A neutral Hf-on-Al antisite in Hf3Rh2PdAl3 in P31m (27-atom cell, from the pure elements) was studied in hybrid DFT (HSE06) (remark: doubtful: it includes the strain energy of another functional's geometry), where its formation energy E_f equals 1.59 eV.

A neutral Ti vacancy (next to 10 Al and 2 Ti) in Ti3TaPt2Al6 in Imm2 (24-atom cell, from the pure elements) was studied in DFT-PBEsol, where its formation energy E_f equals 2.45 eV.